First-principles data

[r2SCAN meta-GGA] CaIrPtAl2 in #129: states at Fermi level with spin-orbit coupling = 0.35 per eV per atom, cohesive energy with spin-orbit coupling = 5.14 eV/atom
[r2SCAN+rVV10] C18H14N4O2 in P-1: shear modulus = 7.4 GPa, Young's modulus = 18.7 GPa, Poisson ratio = 0.27, density = 1.53 g/cm³, hydrostatic bulk modulus = 13.1 GPa, universal anisotropy index = 1.9
[r2SCAN meta-GGA] TiIrPtAl in #119: reflectance (450 nm) = 54 %, reflectance (550 nm) = 51 %, reflectance (633 nm) = 51 %, reflectance (650 nm) = 50 %
[r2SCAN meta-GGA] Co2In2Ga in #71: reflectance (450 nm) = 47 %, reflectance (550 nm) = 50 %, reflectance (633 nm) = 51 %, reflectance (650 nm) = 51 %